[DFT-HSE06] monoclinic Al₇BN₈ (Cm, #8), Ba_B, alloy with ordered site occupancies (remark: this charge state isn't settled): minimum Ba–N interatomic distance in charge state +2 = 2.42 angstrom, magnitude of the Ba displacement from its lattice site for defect charge +2 = 0.08 angstrom, minimum Ba–N interatomic distance in charge state +1 = 2.40 angstrom, magnitude of the Ba displacement from its lattice site for defect charge +1 = 0.17 angstrom, minimum Ba–N interatomic distance in charge state 0 = 2.43 angstrom, magnitude of the Ba displacement from its lattice site for defect charge 0 = 0.09 angstrom